Simulation summary

CoPd (P6̄m2, #187), (112̄0) slab, slab thickness = 6.6 Å
functional: MEAM (force field)
surface energy: 2.06 J/m²

FeSeS (Pmn2₁, #31), (100) slab, slab thickness = 6.9 Å
functional: MACE-MPA-0 (machine-learned potential)
surface energy: 0.98 J/m²

Cu₃SbSe₄ (I4̄2m, #121), (100) slab, slab thickness = 8.4 Å
functional: PET-OMat-S (machine-learned potential)
surface energy: 0.50 J/m²

Ag₂CuAl (I4̄m2, #119), (100) slab, slab thickness = 3.8 Å
functional: PBE
remark: doubtful: it includes the strain energy of another functional's geometry
surface energy: 0.95 J/m²

BeCo₂Si (Fm3̄m, #225), (110) slab, slab thickness = 7.5 Å
functional: AM05
remark: doubtful: it includes the strain energy of another functional's geometry
surface energy: 2.69 J/m²

4H-copper, (0001) slab, slab thickness = 18.7 Å
functional: PBE
remark: doubtful: it includes the strain energy of another functional's geometry
surface energy: 1.26 J/m²
observed: Cu (Fm-3m): mean surface energy = 1.65 J/m² (solid-vapor)

Ni₃In₂Sb₂ (C2/m, #12), (001) slab, slab thickness = 10.3 Å
functional: PBE
surface energy: 0.85 J/m²

ordered Cd₀.₂Zn₀.₈S₀.₈Se₀.₂ (R3m, #160), (112̄0) slab, slab thickness = 5.9 Å
functional: PET-OMAD-S (machine-learned potential)
surface energy: 0.41 J/m²

PtNiSi₂ (Pmn2₁, #31), (100) slab, slab thickness = 5.3 Å
functional: PBE
surface energy: 1.55 J/m²

Hg₂ZnSeTe₂ (Imm2, #44), (100) slab, slab thickness = 6.6 Å
functional: PBEsol
surface energy: 0.24 J/m²

ordered Sn₁.₅Ge₀.₅C (P3m1, #156), (112̄0) slab, slab thickness = 3.8 Å
functional: PBE
surface energy: 0.59 J/m²

α-iron, (001) slab, slab thickness = 11.3 Å
functional: PET-OMat-S (machine-learned potential)
surface energy: 2.67 J/m²
observed: Fe (Im-3m): mean surface energy = 2 J/m²

CoNiCu₂Al₆ (P3m1, #156), (112̄0) slab, slab thickness = 8.1 Å
functional: PET-OMat-S (machine-learned potential)
surface energy: 1.47 J/m²

EuZn3 (Fm-3m), (110) surface, 7.0 Å film
functional: PBEsol
surface energy: 0.92 J/m²

B2 CoFe (Pm-3m), (110) surface, 10.1 Å film
functional: MEAM (force field)
surface energy: 2.48 J/m²

fcc ruthenium, (111) slab, slab thickness = 15.4 Å
functional: PBE
surface energy: 2.34 J/m²

face-centered cubic gold, (111) slab, slab thickness = 9.5 Å
functional: PBE+D4
remark: doubtful: it includes the strain energy of another functional's geometry
surface energy: 1.34 J/m²
observed: Au (fcc, Fm-3m): mean surface energy = 1.4 J/m² (solid surface tension)

MgNi₂Ga (Fm3̄m, #225), (110) slab, slab thickness = 8.3 Å
functional: LDA
remark: doubtful: it includes the strain energy of another functional's geometry
surface energy: 1.48 J/m²

AlBNSb (P3m1, #156), (112̄0) slab, slab thickness = 6.8 Å
functional: vdW-DF-cx
remark: doubtful: it includes the strain energy of another functional's geometry
surface energy: 0.48 J/m²

θ-alumina, (100) slab, slab thickness = 17.4 Å
functional: PET-OMat-S (machine-learned potential)
surface energy: 0.63 J/m²
observed: Al2O3 (phase not stated): mean surface energy = 0.905 J/m² (polycrystal)

ordered In₀.₅Al₀.₅As₀.₅Sb₀.₅ (R3m, #160), (112̄0) slab, slab thickness = 8.8 Å
functional: PET-OMat-S (machine-learned potential)
surface energy: 0.48 J/m²

Li2BiNbO6 (R-3), (11-20) surface, 7.9 Å film
functional: PBE
surface energy: 0.90 J/m²

CdO (F-43m), (110) surface, 7.2 Å film
functional: r2SCAN
surface energy: 0.90 J/m²
observed: CdO (Fm-3m): mean surface energy = 0.5 J/m² (rough surface enthalpy from heat of dissolution of powder, heat of solution calorimetry)

BN (F-43m), (110) surface, 6.4 Å film
functional: PW91
remark: doubtful: it includes the strain energy of another functional's geometry
surface energy: 2.83 J/m²